Computed values

Ti5C4O(10-110) [R-3m], outermost layer Ti5C4O, subsurface Ti5C4O; r2SCAN; outward relaxation of surface C atoms relative to the slab center 0.05 angstrom; outward relaxation of surface O atoms relative to the slab center -0.07 angstrom
FeB-type thorium monosilicide(0 0 1), outermost layer ThSi, subsurface ThSi; r2SCAN; outward relaxation of surface Si atoms relative to the slab center -0.19 angstrom; outward relaxation of surface Th atoms relative to the slab center -0.12 angstrom
Rb3TiF7(1 0 0) [P4/mbm], outermost layer Rb, subsurface F; r2SCAN; outward relaxation of surface Rb atoms relative to the slab center -0.17 angstrom
La3ScO6(11-20) [R-3], outermost layer half a plane of La, subsurface O; r2SCAN; outward relaxation of surface La atoms relative to the slab center -0.28 angstrom
C2H6KN4O4P(1 1 0) [Fdd2], outermost layer H, subsurface O, N, C (out of CH2), 2 H (out of CH2), H, ON, OH2, 2 N and O; r²SCAN+rVV10; outward relaxation of surface H atoms relative to the slab center 0.18 angstrom
SmPt2Si2 [P4/nmm], (100) surface, ending in SmPt2Si2 over SmPt2Si2; r2SCAN; outward relaxation of surface Sm atoms relative to the slab center -0.11 angstrom
pyrite-type silicon diphosphide(1 0 0), outermost layer P, subsurface Si; r2SCAN; outward relaxation of surface P atoms relative to the slab center 0.14 angstrom
Cu2HgSnTe2Se2(0 0 1) [C2], outermost layer half a plane of Hg, subsurface Te; r²SCAN+rVV10; outward relaxation of surface Hg atoms relative to the slab center -1.20 angstrom